{"formula": "bilayer of MoSiGeN4 (N-Ge-N-Mo-N-Si-N from the bottom) on WSi2N4 in AbBcBbA BcCaCcB stacking", "case": "registry given bottom first, anions in caps, strained to a shared lattice constant a", "xc": "HSE06-D3(BJ) on r²SCAN+rVV10 geometries", "remark": "not checked against measurements", "potential step (top vacuum minus bottom vacuum) [mV]": 719.7}
{"formula": "HfSSe/HfS2 heterobilayer (top/bottom) in AbC/BaC stacking, upper layer S-Hf-Se bottom to top", "case": "registry given bottom first, anions in caps, strained to a shared lattice constant a", "xc": "rev-vdW-DF2", "remark": "not checked against measurements", "potential step (top vacuum minus bottom vacuum) [mV]": -37.3, "interlayer C-mode frequency (rigid-layer approximation) [cm-1]": 13.0, "interlayer breathing mode of rigid layers [cm-1]": 30.5}
{"formula": "a parallel bilayer of GaSe-type AlSe on PtSe2 in AbC BccB stacking", "case": "sites lettered from the bottom, anions in capitals, strained to a common lattice", "xc": "rev-vdW-DF2", "remark": "not checked against measurements", "potential step (top vacuum minus bottom vacuum) [mV]": 170.5, "interlayer C-mode frequency (rigid-layer approximation) [cm-1]": 13.7, "interlayer breathing mode of rigid layers [cm-1]": 28.2}
{"formula": "ZrSSe (Se-Zr-S from the bottom) on PtSe2 bilayer with the PtSe2 layer on AbC and the ZrSSe layer on BcA sites", "case": "registry given bottom first, anions in caps, strained to a shared lattice constant a", "xc": "HSE06-D3(BJ) on r²SCAN+rVV10 geometries", "remark": "not checked against measurements", "potential step (top vacuum minus bottom vacuum) [mV]": 54.3}